| Formula | Symmetry | Method | Result |
|---|---|---|---|
| LaSCl | P4/nmm | r²SCAN+rVV10 | calculated band gap 3.2 eV |
| Ca3Mg2In2 | Immm | r2SCAN meta-GGA | 5s-projected electron count per In site in the occupied bands 1.6; occupied In 5s band center relative to the Fermi level -5.29 eV; 5p-projected electron count per In site in the occupied bands 3.5; occupied In 5p band center relative to the Fermi level -1.43 eV |
| Sr2Cu2ZnAl | Ibam | r2SCAN meta-GGA | strontium 4d density of states at the Fermi energy per eV per strontium atom 0.88; copper 3d density of states at the Fermi energy per eV per copper atom 0.11; zinc 3d density of states at the Fermi energy per eV per zinc atom 0.011; aluminum 3p density of states at the Fermi energy per eV per aluminum atom 0.89 |
| TlBiZn2Cl8 | R-3 | r²SCAN+rVV10 shifted to the HSE06 gap | ordinary-ray index of refraction at a wavelength of 589 nm 2.02; refractive index along the c axis at 589 nm 2.04 |
| Rb2NaRhF6 | Fm-3m | r2SCAN meta-GGA | electron effective mass 2.60 m_e |
| CaPd3F9 | Cc | r2SCAN meta-GGA | ∂Eg/∂p -33.1 meV/GPa; calculated derivative of the band gap with respect to ln V 1.32 eV; calculated volume deformation potential of the minimum direct band gap 1.07 eV; logarithmic derivative of the magnetic moment with respect to volume -0.09; bulk modulus B 40.0 GPa |
| HfTi3C2S2 | P3m1 | r2SCAN meta-GGA | formation energy per atom -1.4 eV per atom |
| Ba8PdPt3 | R-3m | r²SCAN+rVV10 | C11 34.8 GPa; C12 13.2 GPa; C13 9.0 GPa; C33 15.2 GPa; C44 4.0 GPa; C14 1.5 GPa |
| LaScC | Pmmn | r²SCAN+rVV10 | electric field gradient Vzz at La -13.5 ×10²¹ V/m²; La-site field-gradient asymmetry parameter 0.42; La quadrupolar coupling constant CQ (absolute value) 67.0 MHz; La NQR frequency ν_NQR (highest line) 14.1 MHz; electric field gradient Vzz at Sc -5.99 ×10²¹ V/m²; Sc-site field-gradient asymmetry parameter 0.24 |
| Fe5Co2 | I4/mmm | r2SCAN meta-GGA | ε1 at 633 nm -4.2; imaginary dielectric function ε2(633 nm) 19 |
| Sc5HfCo6 | Cmmm | r2SCAN meta-GGA | cell volume per atom 15 Å³/atom |
| Na2TlFeO4 | P2/m | HSE06 hybrid DFT | calculated minimum direct energy gap 2.68 eV; calculated Eg^SOC 2.65 eV |